Formula & System & Method & Remark & Transition level above valence band of 4H-SiC (+2/0) [eV] \\
\hline
O vacancy with added 2 H near the interface of SiO2 on the polar faces of 4H-SiC & 3.1 Å into the amorphous SiO2 from interface 1, the Si face, (0001), of 4H-SiC against SiO2 & HISS & one site in one model; its depth differs with its charge; the same calculation in HSE06 missed its lab check & 1.05 \\